Calculated properties

Calculations on Ge2H6 adsorbed on amorphous Al₂O₃ with 7.2 OH/nm² (1.11 nm² cell) with optB88-vdW//r²SCAN+rVV10 (remark: not checked against measurements; includes a surface proton's move; one patch of a glass that a learned potential made; the slab has a lower form) yield an adsorption energy for molecular (undissociated) adsorption, negative if favourable of -0.69 eV.

Calculations on ZB GaN containing 16.7% calcium and 16.7% zirconium (cation basis) (stress-free, one quasi-random Ga32Ca8Zr8N48 cell) with r²SCAN (remark: not checked against measurements; sensitive to the k-mesh or electronic state) yield an energy relative to the wurtzite phase of 49.3 meV per formula unit.

With r²SCAN+rVV10, we obtain for the etch step *Hf + *NH2 + HF(g) + NH3(g) → *Hf-F + NH3(g) + NH3(g) (HF turning NH2 into NH3, with NH3 as the proton's relay) on aminated monoclinic HfO₂ (001), bearing 3.8 bridging NH₂ per nm² and 3.8 bridging OH per nm² (1.06 nm² cell) (remark: the surface is metastable, as it has a lower form) a bond distance of the new Hf–F bond in the final state of 1.98 angstrom.

With ωB97M(2)//PBE0-D3(BJ), we obtain for the gas-phase reaction W(NtBu)2(NMe2)2 + H2O → W(NtBu)2(NMe2)(OH) + HNMe2 (remark: not checked against measurements; the barrier from the reactants' complex may be much higher) an enthalpy of activation, ΔH‡, at T = 298 K for a single step, with separated reactants as the zero of enthalpy of 21.8 kJ/mol.

With DD-RSH-CAM, we obtain for Er on the Ge site in tetragonal GeSi₃ (P4̄m2) (alloy with ordered site occupancies) (remark: this method missed its lab check) a highest stable defect charge state of 1 e and a lowest charge state that is stable of -1 e.

With B2GP-PLYP-D3(BJ)//ωB97X-D3(BJ), we obtain for gaseous TaCl3Br (name: bromotrichlorotantalum) (remark: not checked against measurements; a ground state's spin is unsure) an electron affinity E(optimized neutral) − E(optimized anion) of 1.81 eV and an anion vertical electron detachment energy (VEDE) of 2.19 eV.

With r²SCAN, we obtain for a (101̄0)-oriented surface of TaN (tantalum nitride) (P6̄m2) (WC-type structure, 17.8 Å slab, relaxed in the 1×1 cell, cut between atomic planes 1.70 Å apart, with N outermost on one side and Ta on the other, on the side cut with Ta outermost, for the outermost N atom) an atomic displacement along the outward surface normal from the bulk-truncated position of 1.13 angstrom, a magnitude of the lateral shift from the unrelaxed bulk position of 1.44 angstrom, a q_Bader of -1.64 e and a minimum N-Ta distance of 2.109 angstrom.

With r²SCAN+rVV10//rev-vdW-DF2, we obtain for SiF₃(a) → SiF₂(a) + F(a) on the Si-terminated (111) face of TiSi₂, Strukturbericht C54 (remark: the same calculation in rev-vdW-DF2 missed its lab check; the top lies below the separated reactants or products) an activation barrier relative to the adsorbed reactant of 0.52 eV.

With HSE06-D3(BJ), we obtain for the band of the antisymmetric N-H stretch of weakly hydrogen-bonded NH2 bonded to Si (2 modes per cell) at the reacting site before the step N-H* + SiMe3Cl → N-SiMe2Cl* + CH4 on β-Si₃N₄(0001) with 6.0 NH₂/nm² and 6.0 NH/nm² (1.5 nm² cell) (remark: such values missed their lab check in r2SCAN+rVV10) a harmonic freq. (intensity-weighted avg.) of 3653 cm-1.

With ωB97X-D3(BJ), we obtain for gaseous 4-MeOC6H4NH2⁻ (doublet, in loosely held pieces, anion of: 4-methoxyaniline) (remark: the ion is at best metastable) a ZPE correction of 3.794 eV.

Calculations on an ordered substitutional alloy with Al occupying 1/4 of the Ga sites in GaAs (gallium arsenide) (F4̄3m) (neutral Ga3AlAs4 cell of symmetry P-43m, in shear on (111) along [11-2], other stresses relaxed) with r²SCAN yield a strain normal to the shear plane at 42% shear strain of -1.9 %, a strain normal to the shear plane at 45.5% shear strain of -2.3 % and a strain normal to the shear plane at 49% shear strain of -2.7 %.

Calculations on the gas-phase ion-pair formation e⁻ + YCl2(OEt) → YCl2⁻ + OEt⁺ (rearranged) + e⁻ with CCSD(T)//ωB97X-D3(BJ) (remark: not checked against measurements) yield a thermochemical threshold Eth(0 K) of 9.84 eV.